First-principles data

formula	symmetry	method	volume [Å³ per atom]
MnZnAl2	I4/mmm	r2SCAN meta-GGA	14
Mg5TiIn2	Amm2	r2SCAN meta-GGA	21
ScAuZn11	C2/m	r2SCAN meta-GGA	15
Ca3Zn3Si	C2/m	r2SCAN meta-GGA	23
K5MnCl8	Cmmm	r2SCAN+U+rVV10	33
Cs2HfCl4F2	C2/m	r2SCAN+rVV10	29
Sr2Cu6GaAl	R-3m	r2SCAN meta-GGA	19
PtGeTe	Pca2_1	r2SCAN meta-GGA	21
ScHf2Cu4Ge4	Immm	r2SCAN meta-GGA	16
Y2IrCu2	C2/m	r2SCAN meta-GGA	20
HfTa4B6	Cmmm	r2SCAN meta-GGA	11
LaCr2B6	Immm	r2SCAN meta-GGA	10
MgAgAuZn2	Cmcm	r2SCAN meta-GGA	17
Pt2NiGe	I4/mcm	r2SCAN meta-GGA	14
Sc4Mg3Sn	R-3m	r2SCAN meta-GGA	23
Cs2WI2Cl4	I4/mmm	r2SCAN+U+rVV10	34
Ta6NbW5	Immm	r2SCAN meta-GGA	17
CoZnSn	P2_1/m	r2SCAN meta-GGA	17
Nb6Mo5Fe	Immm	r2SCAN meta-GGA	16
Rb2CeBr6	P2_1/c	r2SCAN+rVV10	36
Rb2Pt3Se4	Fmmm	r2SCAN+rVV10	27
HfMn2Pt9	P4/mmm	r2SCAN meta-GGA	15
V2CrCo	P4/mmm	r2SCAN meta-GGA	12
LiTlSrBr4	P21/m	r2SCAN+rVV10	31